Simulation summary

HSE06 with spin-orbit coupling gives Ba3In4Bi4 (Immm) a computed energy gap of 0.00 eV.

G0W0 with spin-orbit coupling predicts that Cd5Se4S (P3m1) has a computed energy gap of 1.68 eV.

HSE06 predicts that K2Sn(SO4)2 (R-3m) has a computed energy gap of 5.23 eV.

HSE06 predicts that LuAg16In7B8S32 (I-4) has a computed energy gap of 2.21 eV.

HSE06 predicts that Al27As26N (P1) has a computed energy gap of 1.97 eV.

HSE06+D3 predicts that Pb16O15Te (P1) (without spin polarization) has a computed energy gap of 2.33 eV.

HSE06 predicts that RbEr2Cu3Se5 (Cmcm) (remark: 4f levels left out) has a computed energy gap of 1.98 eV.

HSE06 predicts that CuV16Si7O56 (R-3) has a computed energy gap of 0.00 eV.